NiAl (Pm-3m), Bi migration by the vacancy mechanism, on Al's site, paired with a vacancy of Al by optB86b-vdW on r²SCAN geometries (remark: the same calculation in r2SCAN missed its lab check; an upper bound) → Q at fixed vacancy concentration 1.34 eV
Si0.5Ge0.5(100)-(2×1) with one Cl per dimer atom, etch step (*Ge)(*Si)GeCl2 + Cl(g) → (*Si)GeCl3 + *Ge• (Cl• breaking the Ge-Ge back bond; once the site has reacted with 1 Cl2), at a site where one Ge atom starts bonded to Cl at 2.18, Cl at 2.27, Si at 2.44, Ge at 2.53 Å, 1.22 nm² cell by HSE06-D3(BJ)//r²SCAN+rVV10 with a ωB97M-V cluster correction (remark: not checked against measurements; includes the strain of a crowded layer; one random arrangement of the alloy; without the halogen atom's spin-orbit coupling) → ΔE_ads before reaction (negative if bound) -0.22 eV, reaction energy from the separated reactants to the product -2.06 eV